First-principles data

compound & system & theory & remark & result \\
\hline
hydroxylated hexagonal La$_2$O$_3$(0001) with a surface OH concentration of 10.0 × 10¹⁴ cm⁻² & surface O atom (bonded to O and 3 La; 2.7 Å below the adsorbate-free surface's top heavy atom) beside reacted XeF2 (split into Xe (with no bond to the surface) and 2 × F (on La)), coverage 0.83 per nm² & r²SCAN ΔSCF on r²SCAN+rVV10 geometries & its lab check passed, but had no case like this; one of several forms of this termination; the surface is metastable, as it has a lower form; other products may be lower; a little less sure, as it converged slowly & O 1s BE (vs. E$_{vac}$ of the adsorbate-free surface, one-point calibration to experiment) 534.99 eV \\
α-cristobalite SiO2(101) with 2.4 OSiMe3 and 2.4 OH per nm² & O atom (in a molecule with no bond to the surface; bonded to C; accepting 2 H bonds from O) of intact adsorbed 2,2,6,6-tetramethyl-3,5-heptanedione (enol), coverage 0.61 per nm² & HSE06 ΔSCF on r²SCAN+rVV10 geometries & its lab check passed, but had no case like this; one of several forms of this termination & O 1s BE (vs. E$_{vac}$ of the adsorbate-free surface, one-point calibration to experiment) 536.93 eV; O 1s relative binding energy (substrate line set to zero) -0.30 eV \\